{"formula": "BiSb3Se2Te4", "case": "sheet, +1% uniaxial strain along a shortest lattice vector", "xc": "DFT-PBEsol", "lateral strain ε_lat (in-plane) [%]": -0.240}
{"formula": "TiBr₃", "case": "2D slab, uniaxial strain εxx = -0.75%, x ∥ shortest lattice vector", "xc": "DFT-PBEsol", "lateral strain ε_lat (in-plane) [%]": 0.185}
{"formula": "GeSe", "case": "2D slab, uniaxial strain εxx = +1.5%, x ∥ shortest lattice vector", "xc": "DFT-PBEsol", "lateral strain ε_lat (in-plane) [%]": -1.039}
{"formula": "CdZnF₄", "case": "2D slab, uniaxial strain εxx = +2.4%, x ∥ shortest lattice vector", "xc": "DFT-PBEsol", "lateral strain ε_lat (in-plane) [%]": -0.858}
{"formula": "WMoO₆", "case": "2D slab, -1% in-plane uniaxial strain perpendicular to the shortest lattice vector", "xc": "DFT-PBE", "lateral strain ε_lat (in-plane) [%]": 0.238}
{"formula": "ScTeCl", "case": "2D slab, +1.2% in-plane uniaxial strain perpendicular to the shortest lattice vector", "xc": "DFT (LDA)", "lateral strain ε_lat (in-plane) [%]": -0.371}
{"formula": "In6TeSSe4", "case": "sheet, +1.6% uniaxial strain in its plane, at right angles to a shortest lattice vector", "xc": "DFT (r2SCAN)", "lateral strain ε_lat (in-plane) [%]": -0.425}
{"formula": "HfTiSe₄", "case": "2D slab, uniaxial strain εxx = +2%, x ∥ shortest lattice vector", "xc": "DFT-PBE", "lateral strain ε_lat (in-plane) [%]": -0.389}
{"formula": "WMoS₄", "case": "2D slab, +0.75% in-plane uniaxial strain perpendicular to the shortest lattice vector", "xc": "DFT-PBEsol", "lateral strain ε_lat (in-plane) [%]": -0.157}
{"formula": "HfVSe2Te2", "case": "sheet, +1% uniaxial strain along a shortest lattice vector", "xc": "DFT-PBE", "lateral strain ε_lat (in-plane) [%]": -0.293}
{"formula": "Hf₂S₃Se", "case": "2D slab, +1.5% in-plane uniaxial strain perpendicular to the shortest lattice vector", "xc": "DFT-PBE", "lateral strain ε_lat (in-plane) [%]": -0.260}
{"formula": "ReMoS₄", "case": "2D slab, +0.8% in-plane uniaxial strain perpendicular to the shortest lattice vector", "xc": "DFT-PBEsol", "lateral strain ε_lat (in-plane) [%]": -0.136}